Computed values

the reaction Ru(cymene)(tmm)* → Ru(cyclo[C(CH(CH3)2)CHCHC(CH2)CHCH])(tmm)* + H* on Ru(0001) precovered with 5.0 H per nm² (1.59 nm² cell, cymene: p-cymene, tmm: trimethylenemethane) was studied in RPBE//rev-vdW-DF2 (remark: the search may have missed a lower arrangement of the layer), where its transition-state energy relative to that on the clean surface, both referenced to the gas phase equals 0.11 eV.